r²SCAN+rVV10 gives γ2-Mn5Al8 [R3m] a density of states within about 0.4 eV of the Fermi energy of 0.479 states/eV per atom, an electron spin polarization in an energy window around EF of -24.71 % and a max. atomic spin moment ms of 3.375 μB.
r2SCAN predicts that HfPt6Ga [P4/mmm] has a lattice constant a of 3.971 Å and a cell length c of 7.877 Å.
LDA predicts that the (11-20) surface of B5PAs3Sb [R3m] (3.4 Å film) has a calculated band-gap energy of 1.3 eV.
PBEsol predicts that Mn incorporated on the Ni sublattice (site 2 of 3) in Ni4Y2GeSb3 [C222] (1/12 substitution) has a lattice constant a of 5.997 Å, a lattice constant b of 6.010 Å, a cell length c of 9.984 Å, an average bond length at the dopant site (4 nearest neighbors) of 2.557 Å and a lattice volume change on a per-atom basis of 0.729 %.